Simulation summary

Q: What does transition-state theory on optB88-vdW//r2SCAN+rVV10 give for H2O adsorbed on a full inhibitor layer of butylphosphonic acid (bound by BuPO3H2 → PC4H10O3* + H*; 2.8 per nm²) on wurtzite-type CoO(0001) surface with a bridging OH coverage of 5.7 nm⁻² (model of the native oxide of Co) (1.40 nm² cell) (remark: r2SCAN+rVV10 missed its lab check on layers' densities and losses; includes a rearrangement of the surface; this method nearly closes the oxide's gap)?
A: The kB T² d ln k_des/dT for molecular desorption at 250 °C is 0.48 eV, the log10(k_des/s⁻¹) for molecular desorption at 150 °C is 10.9, the log10(k_des/s⁻¹) for molecular desorption at 250 °C is 12.0 and the log10(k_des/s⁻¹) for molecular desorption at 350 °C is 12.7.

Task: estimate the transition-state theory on optB88-vdW//r2SCAN+rVV10 result for tetrakis(dimethylamido)hafnium adsorbed on a full inhibitor layer of phenol (bound by phenol → C6H5O* + ½ H2; 2.7 per nm²), less one molecule per cell, on bare W(110) (1.48 nm² cell) (remark: not checked against measurements; its electronic state is in doubt; with estimated vibrations).
Answer: kB T² d ln k_des/dT for molecular desorption at 250 °C 1.03 eV, log10(k_des/s⁻¹) for molecular desorption at 150 °C 6.8, log10(k_des/s⁻¹) for molecular desorption at 250 °C 9.2 and log10(k_des/s⁻¹) for molecular desorption at 350 °C 10.7

Q: What does transition-state theory on optB88-vdW//r2SCAN+rVV10 give for MoF6 adsorbed on a full inhibitor layer of butylphosphonic acid (bound by BuPO3H2 → PC4H10O3* + ½ H2; 5.9 per nm²) on bare Mo(110) surface (1.54 nm² cell) (remark: not checked against measurements; each molecule is taken to wait as the bound ion; the adsorbed precursor is ionized, so this holds only at about one per cell; with estimated vibrations)?
A: The kB T² d ln k_des/dT for molecular desorption at 400 °C is 1.32 eV, the log10(k_des/s⁻¹) for molecular desorption at 250 °C is 2.5, the log10(k_des/s⁻¹) for molecular desorption at 400 °C is 5.4 and the log10(k_des/s⁻¹) for molecular desorption at 550 °C is 7.2.

Q: What does transition-state theory on rev-vdW-DF2//r2SCAN+rVV10 give for bis(cyclopentadienyl)ruthenium adsorbed on Ru(0001) with 1 ML of H in fcc hollow sites (1.01 nm² cell) (remark: not checked against measurements; another reaction may be faster)?
A: The kB T² d ln k_des/dT for molecular desorption at 250 °C is 0.41 eV, the log10(k_des/s⁻¹) for molecular desorption at 150 °C is 11.0, the log10(k_des/s⁻¹) for molecular desorption at 250 °C is 12.0, the log10(k_des/s⁻¹) for molecular desorption at 350 °C is 12.6 and the log10(k_des/s⁻¹) for molecular desorption at 450 °C is 13.0.

Q: What does transition-state theory on rev-vdW-DF2//r2SCAN+rVV10 give for H2O adsorbed on a full inhibitor layer of butyl(dimethylamino)dimethylsilane (bound by SiMe2(nBu)(NMe2) → SiC8H20N* + ½ H2; 1.3 per nm²) on bare Cu(111) (1.48 nm² cell) (remark: r2SCAN+rVV10 missed its lab check on layers' densities and losses)?
A: The kB T² d ln k_des/dT for molecular desorption at 250 °C is 0.27 eV, the log10(k_des/s⁻¹) for molecular desorption at 150 °C is 10.5, the log10(k_des/s⁻¹) for molecular desorption at 250 °C is 11.1, the log10(k_des/s⁻¹) for molecular desorption at 350 °C is 11.5 and the log10(k_des/s⁻¹) for molecular desorption at 450 °C is 11.8.

Q: What does transition-state theory on HSE06-D3(BJ)//r2SCAN+rVV10 give for HfCl4 adsorbed on a full inhibitor layer of (dimethylamino)dimethyl(3,3,3-trifluoropropyl)silane (bound by SiMe2(C2H4CF3)(NMe2) + H* → SiC5H10F3* + C2H7N; 2.1 per nm²), less one molecule per cell, on amorphous SiO₂ surface with an OH density of 4.1 nm⁻² (1.45 nm² cell) (remark: not checked against measurements; one patch of a glass that a learned potential made; the slab has a lower form; with estimated vibrations)?
A: The kB T² d ln k_des/dT for molecular desorption at 250 °C is 1.00 eV, the log10(k_des/s⁻¹) for molecular desorption at 150 °C is 5.8, the log10(k_des/s⁻¹) for molecular desorption at 250 °C is 8.1 and the log10(k_des/s⁻¹) for molecular desorption at 350 °C is 9.7.

Q: What does transition-state theory on HSE06-D3(BJ)//r2SCAN+rVV10 give for bis(ethylcyclopentadienyl)ruthenium adsorbed on a full inhibitor layer of acetic acid (bound by AcOH + OH* → C2H3O2* + H2O; 4.1 per nm²) on amorphous MoO₃ with an OH density of 4.1 nm⁻², as a model of native Mo oxide (1.46 nm² cell) (remark: not checked against measurements; a structure isn't fully relaxed; its electronic state is in doubt; one patch of a glass that a learned potential made; the reference layer relaxed to a lower form; with estimated vibrations)?
A: The kB T² d ln k_des/dT for molecular desorption at 250 °C is 0.64 eV, the log10(k_des/s⁻¹) for molecular desorption at 150 °C is 10.6, the log10(k_des/s⁻¹) for molecular desorption at 250 °C is 12.1 and the log10(k_des/s⁻¹) for molecular desorption at 350 °C is 13.1.

Q: What does transition-state theory on r2SCAN+rVV10 give for MoO2Cl2 adsorbed on a full inhibitor layer of pyridine (bound by pyridine → C5H4N* + ½ H2; 5.2 per nm²) on pristine cubic TaN(100), distorted (1.54 nm² cell) (remark: not checked against measurements; the adsorbed precursor is ionized, so this holds only at about one per cell; the ideal slab's distortion is peculiar to this cell; the reference layer relaxed to a lower form; with estimated vibrations)?
A: The kB T² d ln k_des/dT for molecular desorption at 400 °C is 1.08 eV, the log10(A_des / s⁻¹) for molecular desorption at 400 °C is 16.4, the log10(k_des/s⁻¹) for molecular desorption at 250 °C is 6.0, the log10(k_des/s⁻¹) for molecular desorption at 400 °C is 8.3 and the log10(k_des/s⁻¹) for molecular desorption at 550 °C is 9.8.

Q: What does transition-state theory on r2SCAN+rVV10 give for WOCl4 adsorbed on a full inhibitor layer of butanethiol (bound by BuSH → C4H9S* + ½ H2; 5.6 per nm²) on pristine TiN(100) (1.78 nm² cell) (remark: not checked against measurements; the adsorbed precursor is ionized, so this holds only at about one per cell; the reference layer relaxed to a lower form; with estimated vibrations)?
A: The kB T² d ln k_des/dT for molecular desorption at 400 °C is 0.63 eV, the log10(A_des / s⁻¹) for molecular desorption at 400 °C is 16.7, the log10(k_des/s⁻¹) for molecular desorption at 250 °C is 10.6, the log10(k_des/s⁻¹) for molecular desorption at 400 °C is 12.0 and the log10(k_des/s⁻¹) for molecular desorption at 550 °C is 12.8.

Q: What does transition-state theory on HSE06-D3(BJ)//r2SCAN+rVV10 give for trimethylgallium adsorbed on a full inhibitor layer of butanethiol (bound by BuSH + OH* → C4H9S* + H2O; 3.3 per nm²), less one molecule per cell, on amorphous HfO2 with 6.7 OH per nm² (1.19 nm² cell) (remark: not checked against measurements; one patch of a glass that a learned potential made; with estimated vibrations)?
A: The kB T² d ln k_des/dT for molecular desorption at 250 °C is 1.04 eV, the log10(k_des/s⁻¹) for molecular desorption at 150 °C is 6.8, the log10(k_des/s⁻¹) for molecular desorption at 250 °C is 9.1 and the log10(k_des/s⁻¹) for molecular desorption at 350 °C is 10.7.

Q: What does transition-state theory on HSE06-D3(BJ)//r2SCAN+rVV10 give for tetrakis(dimethylamido)zirconium adsorbed on a full inhibitor layer of aniline (bound by aniline + OH* → C6H6N* + H2O; 2.3 per nm²), less one molecule per cell, on hydroxylated monoclinic ZrO₂(1̄11) with 4.5 bridging OH nm⁻² (1.33 nm² cell) (remark: not checked against measurements; with estimated vibrations)?
A: The kB T² d ln k_des/dT for molecular desorption at 250 °C is 2.22 eV, the log10(k_des/s⁻¹) for molecular desorption at 150 °C is -1.2, the log10(k_des/s⁻¹) for molecular desorption at 250 °C is 3.9 and the log10(k_des/s⁻¹) for molecular desorption at 350 °C is 7.3.

Task: estimate the transition-state theory on rev-vdW-DF2//r2SCAN+rVV10 result for HfCl4 adsorbed on Si₀.₅Ge₀.₅(100) whose mixed Si-Ge dimers bear OH on Si and H on Ge, on alternating sides of the row (1.22 nm² cell) (remark: not checked against measurements; one random arrangement of the alloy).
Answer: kB T² d ln k_des/dT for molecular desorption at 250 °C 0.94 eV, log10(k_des/s⁻¹) for molecular desorption at 150 °C 5.9, log10(k_des/s⁻¹) for molecular desorption at 250 °C 8.1, log10(k_des/s⁻¹) for molecular desorption at 350 °C 9.5 and log10(k_des/s⁻¹) for molecular desorption at 450 °C 10.6

Q: What does transition-state theory on r2SCAN+rVV10 give for GaCl3 adsorbed on a full inhibitor layer of aniline (bound by aniline + OH* → C6H6N* + H2O; 4.5 per nm²), less one molecule per cell, on amorphous Al2O3 with 7.2 OH per nm² (1.11 nm² cell) (remark: not checked against measurements; it binds more strongly between the inhibitors; one patch of a glass that a learned potential made; rates may be too high at low temperature; the slab has a lower form; with estimated vibrations)?
A: The kB T² d ln k_des/dT for molecular desorption at 250 °C is 1.28 eV, the log10(A_des / s⁻¹) for molecular desorption at 250 °C is 18.5, the log10(k_des/s⁻¹) for molecular desorption at 150 °C is 3.3, the log10(k_des/s⁻¹) for molecular desorption at 250 °C is 6.2 and the log10(k_des/s⁻¹) for molecular desorption at 350 °C is 8.2.

Q: What does transition-state theory on HSE06-D3(BJ)//r2SCAN+rVV10 give for H2 adsorbed on product state of Ru(chd)(CO)₃ → Ru(chd)(CO)₂* + CO on amorphous Ta₂O₅ with 4.7 OH per nm² (1.27 nm² cell) (remark: not checked against measurements; one patch of a glass that a learned potential made; the precursor's own reaction is doubtful; the slab has a lower form)?
A: The kB T² d ln k_des/dT for molecular desorption at 250 °C is 0.03 eV, the log10(k_des/s⁻¹) for molecular desorption at 150 °C is 12.3, the log10(k_des/s⁻¹) for molecular desorption at 250 °C is 12.4, the log10(k_des/s⁻¹) for molecular desorption at 350 °C is 12.5 and the log10(k_des/s⁻¹) for molecular desorption at 450 °C is 12.5.